Calculated properties

CaCu4Sb2 (P42/mnm) by MS0 -> average DOS within approximately ±0.4 eV of the Fermi level 0.271 states/eV per atom
Y2PdGa7 (P4mm), neutral Y vacancy defect (Vac_{Y}) (next to 16 Ga), supercell size: 30 atoms by DFT (PBEsol) -> average DOS within approximately ±0.4 eV of the Fermi level 0.322 states/eV per atom